{"compound": "glassy InGaZnO4", "system": "O atom (bonded to 1 In, 2 Ga and 1 Zn; 3.49 Å from the defect) at interstitial H (charge +1; as a hydroxyl; nearest metals In at 2.4 Å, In at 2.6 Å, Ga at 2.9 Å, In at 3.0 Å and Ga at 3.1 Å)", "method": "HSE06 on r2SCAN geometries", "remark": "such values missed their lab check; a learned potential made the glass", "¹⁷O C_Q [MHz]": 3.13}